Q: What does LDA (VWN) give for Y2Zn17 (R-3m)?
A: The N(E) within ~0.4 eV of E_F is 0.241 states/eV per atom.

Task: estimate the PET-OMat-S (machine-learned potential) result for ZnHgSe2 (#115).
Answer: elastic stiffness c44 27.28 GPa, Hill-averaged Poisson ratio 0.322, speed of sound (longitudinal, polycrystalline) 3.360 km/s, polycrystalline transverse sound velocity 1.722 km/s and Debye temperature derived from elastic moduli 191.4 K

Q: What does DFT-r2SCAN give for MgHg2Zn3Te6 (#25) (4 GPa)?
A: The directionally averaged hole effective mass (harmonic mean) is 0.237 m_0.

Task: estimate the DFT-r2SCAN result for BaCdPt (P4/nmm) (-1.2% biaxial strain in the (001) plane).
Answer: N(E) within ~0.2 eV of E_F 0.289 states/eV per atom, E(ε) − E(0) 1.415 meV per atom and average in-plane stress (σ_xx + σ_yy)/2 (tensile > 0) -0.655 GPa

Q: What does MACE-MPA-0 (machine-learned potential) give for PbGe5 (#11)?
A: The bulk elastic modulus is 54 GPa.

Task: estimate the DFT-PBEsol result for La2Sc4As2S (#8).
Answer: E_f -1.1 eV per atom

Q: What does DFT-r2SCAN give for Ag5Al4 (#2) (uniaxial strain ∥ [001]: +0.75%)?
A: The lattice parameter a is 5.005 angstrom, the cell parameter along the b axis is 5.010 angstrom, the cell length c is 7.004 angstrom, the D_calc is 7.261 g cm⁻³, the average nearest-neighbor distance is 2.744 angstrom and the minimum first-shell coordination distance d_min of Ag is 2.728 angstrom.

Q: What does SevenNet-l3i5 (machine-learned potential) give for Li3AcSb2 (#164)?
A: The bulk elastic modulus is 39 GPa.

Q: What does DFT-PBEsol give for NbS (niobium monosulfide) (#187) (-2% (10-10) biaxial strain)?
A: The N(E) within ~0.2 eV of E_F is 0.564 states/eV per atom, the avg. Fermi velocity v_F is 6.005 10⁵ m/s, the E(ε) − E(0) is 15.15 meV per atom and the average in-plane stress (σ_xx + σ_yy)/2 (tensile > 0) is -8.037 GPa.

Task: estimate the DFT-PBEsol result for SrRhF6 (#166).
Answer: lattice parameter a 7.216 angstrom, cell length c 6.927 angstrom, D_calc 4.856 g cm⁻³ and average nearest-neighbor distance 2.005 angstrom

Task: estimate the SevenNet-l3i5 (machine-learned potential) result for La2ZrSn2 (#71).
Answer: E_f -0.6 eV per atom

Q: What does DFT-PBEsol give for Yb4Bi2O (I4/mmm) (remark: doubtful)?
A: The relative permittivity ε_r (electronic contribution, averaged over directions) is 17.88 and the static refractive index n(0) averaged over directions is 4.229.

Task: estimate the LDA (VWN) result for Ni2AuZn (P4/mmm) (at 7.5 GPa).
Answer: magnetic moment per atom 0.0 μ_B/atom

Q: What does PET-OMat-S (machine-learned potential) give for TiWCo9Cu (#160) (uniaxial strain ∥ [1-100]: -0.75%)?
A: The mean atomic volume is 11 Å^3/atom.

Q: What does EAM (force field) give for CuAg7 (#225) (+1% (100) biaxial strain)?
A: The mean atomic volume is 17 Å^3/atom.

Task: estimate the DFT-PBEsol result for Mg2ZnHgSe4 (#8).
Answer: calculated smallest direct gap 0.982 eV